compound & system & theory & remark & result \\
\hline
the gas-phase reaction SiMe3Cl + H2O → SiMe3(OH) + HCl & - & ωB97M-V//PBE0-D3(BJ) in PySCF & not checked against measurements; the barrier from the reactants' complex may be much higher & Δ‡H (one step, 298 K, from separated reactants) 100.0 kJ/mol \\
the gas-phase addition OsO4 + H2O → OsO3(OH)2 & - & PW6B95-D3(BJ)//ωB97X-D3(BJ) & not checked against measurements & H(TS) − H(separated reactants) at 298 K on the singlet (S = 0) surface 112.2 kJ/mol \\
gas-phase reaction Si(CH3)3(OC(CH3)(CHC(CH3)(O))) → Si(CH2)(CH3)(OC(CH3)(CHC(CH3)(O))) + CH4 & - & ωB97M-V//PBE0-D3(BJ) & this method missed its lab check on main-group barriers & transition-state enthalpy relative to reactants at 298 K, one step 305.3 kJ/mol \\
gas-phase reaction CH3CH(OH)CH2NCH2 → CH2CHCH2NCH2 + H2O & - & optB88-vdW//PBE0-D3(BJ) & the same calculation in ωB97M-V missed its lab check on main-group barriers & transition-state enthalpy relative to reactants at 298 K, one step 240.9 kJ/mol \\
the gas-phase reaction SiH3(CH2Ph) → SiH2 + toluene & - & r2SCAN-D4//PBE0-D3(BJ) & the same calculation in ωB97M-V missed its lab check & H$_{TS}$ − H$_{reactants}$ at 298 K, single step 264.8 kJ/mol \\
the gas-phase reaction SnH3(vinyl) → SnH2 + C2H4 & - & r2SCAN-D4//PBE0-D3(BJ) & not checked against measurements & H$_{TS}$ − H$_{reactants}$ at 298 K, single step 197.3 kJ/mol \\
gas-phase reaction SiH3OH → SiHOH + H2 & - & RPBE//PBE0-D3(BJ) & the same calculation in ωB97M-V missed its lab check on main-group barriers & transition-state enthalpy relative to reactants at 298 K, one step 235.3 kJ/mol \\
gas-phase reaction Mo(OiPr)6 → Mo(OH)(OiPr)5 + propene & - & ωB97M-V//PBE0-D3(BJ) & not checked against measurements & H$_{TS}$ − H$_{reactants}$ at 298 K, single step 222.4 kJ/mol; single-step barrier height in Gibbs free energy at 298 K and 1 bar 221 kJ/mol; single-step barrier height in Gibbs free energy at 500 K and 1 bar 220 kJ/mol; single-step barrier height in Gibbs free energy at 700 K and 1 bar 219 kJ/mol \\
gas-phase reaction Rh(Me-amd)3 + H2 → RhH(Me-amd)2 + HMe-amd & Me-amd: N,N'-dimethylacetamidinato & ωB97M(2)//PBE0-D3(BJ) & not checked against measurements; oxidative addition wasn't searched & Δ‡H (one step, 298 K, from separated reactants) 93.3 kJ/mol \\
the gas-phase protolysis SiH3N(CH3)2 + CH3OH → SiH2(N(CH3)2)(OCH3) + H2 & - & CCSD(T)//ωB97X-D3(BJ) & the same calculation in ωB97M-V missed its lab check on activation energies & H(TS) − H(separated reactants) at 298 K on the singlet (S = 0) surface 114.6 kJ/mol \\
the gas-phase protolysis ZnCl2 + HCOOH → Zn(HCOO)Cl + HCl & - & ωB97M-V//ωB97X-D3(BJ) & this method missed its lab check on activation energies; the saddle lies below the separated products & H(TS) − H(separated reactants) at 298 K on the singlet (S = 0) surface 7.7 kJ/mol \\
the gas-phase reaction GeCl3(OMe) → GeHCl3 + HCHO & - & r2SCAN-D4//PBE0-D3(BJ) & not checked against measurements & H$_{TS}$ − H$_{reactants}$ at 298 K, single step 276.7 kJ/mol \\
gas-phase silylation Ru(C2H5)Cp(CO)2 + SiHCl3 → Ru(SiCl3)Cp(CO)2 + C2H6 & - & ωB97M-V//ωB97X-D3(BJ) & not checked against measurements; part of the path wasn't followed, so the barrier may be higher & H(TS) − H(separated reactants) at 298 K on the singlet (S = 0) surface 143.2 kJ/mol \\
gas-phase reaction P(NEt2)3 + NH3 → P(NH2)(NEt2)2 + HNEt2 & - & r2SCAN-D4//PBE0-D3(BJ) & not checked against measurements; the barrier from the reactants' complex may be much higher & Δ‡H (one step, 298 K, from separated reactants) 193.4 kJ/mol \\
gas-phase reaction Ge(OEt)4 + H2O → Ge(OH)(OEt)3 + EtOH & - & ωB97M-V//PBE0-D3(BJ) & not checked against measurements; the barrier from the reactants' complex may be much higher & Δ‡H (one step, 298 K, from separated reactants) 51.0 kJ/mol; single-step Gibbs energy of the transition state relative to separated reactants at 298 K and 1 bar 100 kJ/mol; single-step Gibbs energy of the transition state relative to separated reactants at 500 K and 1 bar 133 kJ/mol; single-step Gibbs energy of the transition state relative to separated reactants at 700 K and 1 bar 166 kJ/mol \\
gas-phase reaction Ru(CH2CHCH2)2(cod) → RuH(CH2CHCH2)(cod) + CH2CCH2 & cod: 1,5-cyclooctadiene & r2SCAN+rVV10//ωB97M-V & the same calculation in ωB97M-V missed its lab check on main-group barriers; the saddle lies below the separated products; a bond opens before this saddle, over an unknown barrier & transition-state enthalpy relative to reactants at 298 K, one step 135.6 kJ/mol \\
gas-phase reaction SiI3OCH(CH3)2 → CH3CHCH2 + SiI3OH & - & CCSD(T)//PBE0-D3(BJ) & the same calculation in ωB97M-V missed its lab check on main-group barriers & transition-state enthalpy relative to reactants at 298 K, one step 224.7 kJ/mol \\
the gas-phase reaction Rh(allyl)(chd) + NH3 → Rh(NH2)(chd) + propene & chd: 1,3-cyclohexadiene & PBE0-D3(BJ) & not checked against measurements; the saddle lies below the separated products; the barrier from the reactants' complex may be much higher & Δ‡H (one step, 298 K, from separated reactants) 67.6 kJ/mol; Eyring activation entropy of one step at 298 K and 1 bar, with separated reactants as reference -147 J/(mol K) \\
gas-phase reaction Ru(C2H5)Cp(CO) + Si(OH)(OSiH3)3 → RuH(OSi(OSiH3)3)(C2H5)Cp(CO) & second reactant: a molecular model of a lone silanol; surface modeled: silica & PW6B95-D3(BJ)//ωB97X-D3(BJ) & not checked against measurements & H(TS) − H(separated reactants) at 298 K on the singlet (S = 0) surface 65.7 kJ/mol \\
gas-phase reaction Al(CH3CH(CH3)O)(CH3)2 + cyclo[NHSiH2NHSiH2] → Al(cyclo[NSiH2NHSiH2])(CH3)2 + CH3CH(CH3)OH & second reactant: a molecular model of a silazane ring of two Si; surface modeled: silicon nitride & PBE0-D3(BJ)//ωB97X-D3(BJ) & not checked against measurements; the saddle lies below the separated products; a structure keeps a stray imaginary mode & H(TS) − H(separated reactants) at 298 K on the singlet (S = 0) surface -48.9 kJ/mol \\
the gas-phase reaction SiH(NMe2)3 + NH3 → SiH(NH2)(NMe2)2 + HNMe2 & - & PBE0-D3(BJ) & not checked against measurements; the barrier from the reactants' complex may be much higher & Δ‡H (one step, 298 K, from separated reactants) 95.5 kJ/mol; Eyring activation entropy of one step at 298 K and 1 bar, with separated reactants as reference -170 J/(mol K) \\
the gas-phase reaction Ga(Me-amd) + H2O → Ga(OH) + HMe-amd & Me-amd: N,N'-dimethylacetamidinato & ωB97M-V//PBE0-D3(BJ) & not checked against measurements; the saddle lies below the separated products; the reactants first form a complex; the barrier from the reactants' complex may be much higher & Δ‡H (one step, 298 K, from separated reactants) -21.5 kJ/mol; single-step Gibbs energy of the transition state relative to separated reactants at 298 K and 1 bar 28 kJ/mol; single-step Gibbs energy of the transition state relative to separated reactants at 500 K and 1 bar 61 kJ/mol; single-step Gibbs energy of the transition state relative to separated reactants at 700 K and 1 bar 93 kJ/mol \\
gas-phase reaction Sn(NEtMe)4 → Sn(NHMe)(NEtMe)3 + C2H4 & - & PBE0-D3(BJ) & not checked against measurements & H$_{TS}$ − H$_{reactants}$ at 298 K, single step 251.8 kJ/mol; entropy of activation at 298 K and 1 bar (one step) 2 J/(mol K) \\
the gas-phase reaction Sb(OEt)3 → SbH(OEt)2 + MeCHO & - & r2SCAN-D4//PBE0-D3(BJ) & not checked against measurements & H$_{TS}$ − H$_{reactants}$ at 298 K, single step 157.8 kJ/mol \\
gas-phase reaction SiI4 + H2O → SiI3(OH) + HI & - & ωB97M-V//PBE0-D3(BJ) & not checked against measurements; the barrier from the reactants' complex may be much higher & Δ‡H (one step, 298 K, from separated reactants) 73.8 kJ/mol; single-step Gibbs energy of the transition state relative to separated reactants at 298 K and 1 bar 115 kJ/mol; single-step Gibbs energy of the transition state relative to separated reactants at 500 K and 1 bar 143 kJ/mol; single-step Gibbs energy of the transition state relative to separated reactants at 700 K and 1 bar 171 kJ/mol \\
gas-phase reaction Sc(OEt)3 + H2O → Sc(OH)(OEt)2 + EtOH & - & CCSD(T)//PBE0-D3(BJ) & not checked against measurements; the saddle lies below the separated products; the reactants first form a complex; the barrier from the reactants' complex may be much higher & Δ‡H (one step, 298 K, from separated reactants) -75.4 kJ/mol \\
gas-phase reaction AlH2F → AlF + H2 & - & CCSD(T)//ωB97M-V & the same calculation in ωB97M-V missed its lab check on main-group barriers & transition-state enthalpy relative to reactants at 298 K, one step 336.1 kJ/mol \\
gas-phase reaction InMe2(vinyl) → InHMe2 + C2H2 & - & ωB97M-V//PBE0-D3(BJ) & not checked against measurements & H$_{TS}$ − H$_{reactants}$ at 298 K, single step 213.9 kJ/mol; single-step barrier height in Gibbs free energy at 298 K and 1 bar 218 kJ/mol; single-step barrier height in Gibbs free energy at 500 K and 1 bar 218 kJ/mol; single-step barrier height in Gibbs free energy at 700 K and 1 bar 218 kJ/mol \\
the gas-phase reaction Hf(CH3O)3Cp + Si(OH)(NH2)3 → Hf(OSi(NH2)3)(CH3O)2Cp + CH3OH & second reactant: a molecular model of a silanol on nitride; surface modeled: silicon nitride & PBE0-D3(BJ)//ωB97X-D3(BJ) & not checked against measurements; the saddle lies below the separated products & H(TS) − H(separated reactants) at 298 K on the singlet (S = 0) surface -34.7 kJ/mol \\
the gas-phase reaction ZrCl3(NHEt) → ZrCl3(NH2) + C2H4 & - & CCSD(T)//PBE0-D3(BJ) & not checked against measurements & H$_{TS}$ − H$_{reactants}$ at 298 K, single step 306.8 kJ/mol \\
homogeneous gas reaction in which RhCl(CO) oxidatively adds CH$_3$OH to afford RhH(CH$_3$O)Cl(CO) & - & ωB97M-V//ωB97X-D3(BJ) & this method missed its lab check on activation energies & H(TS) − H(separated reactants) at 298 K on the singlet (S = 0) surface 49.7 kJ/mol \\
gas-phase reaction AsMe3 + NH3 → AsMe2(NH2) + CH4 & - & ωB97M(2)//PBE0-D3(BJ) & not checked against measurements; the barrier from the reactants' complex may be much higher & Δ‡H (one step, 298 K, from separated reactants) 261.9 kJ/mol \\